crystal; symmetry; system; theory; remark; E_surf [J m-2]; lab value
CSi2(010); C2/m, #12; 9.7 Å film; DFT (PBE); -; 1.29; -
niobium(110); -; 18.5 Å film; EAM (force field); -; 2.04; Nb (Im-3m): mean surface energy = 2.1 J/m² (high temperature, near melting point)
B27 titanium monosilicide(100); -; 6.5 Å film; DFT (PBE); -; 2.29; -
rutile TiO2; P42/mnm; (110) surface, 9.7 Å film; DFT (PBEsol); -; 0.85; TiO2 (rutile, P42/mnm): mean surface energy = 2.2 J/m² (surface enthalpy)
SrZn2AsSb(11-20); P3m1, #156; 8.7 Å film; r2SCAN meta-GGA; doubtful: it includes the strain energy of another functional's geometry; 0.51; -
L10 IrV; P4/mmm; (110) surface, 9.6 Å film; DFT (PBE); doubtful: it includes the strain energy of another functional's geometry; 2.96; -
Cu3Al(100); Pmmn, #59; 6.3 Å film; PET-OMat-S (machine-learned potential); -; 1.36; -
Fe2CoNi; Pmmm; (110) surface, 3.9 Å film; DFT-LDA; -; 2.79; -